DFT results

[LAK on r2SCAN geometries] low-density a-InGaZnO4 model with ρ = 4.75 g·cm⁻³, In atom (neighbours O at 2.08, 2.09, 2.11 and 2.12 Å; H at 2.00 Å; nearest metal Zn at 3.13 Å; 2.0 Å from the defect) at an O vacancy holding two H (charge +1; as two H on metals; the missing O was bonded to 2 In and 1 Ga; nearest metals Ga at 1.7 Å, In at 2.0 Å, In at 2.4 Å, Ga at 3.3 Å and Zn at 3.9 Å) (remark: a learned potential made the glass; the structure isn't a minimum in HSE06; the isotropic part lacks core polarization; this form is never the stable one in HSE06): isotropic hyperfine parameter a for In-115 = -63.7 MHz, principal value of A(¹¹⁵In) with the smallest magnitude = -62.5 MHz, ¹¹⁵In hyperfine interaction along the principal axis of second-strongest coupling = -63.9 MHz, ¹¹⁵In HFCC (largest-magnitude principal component) = -64.7 MHz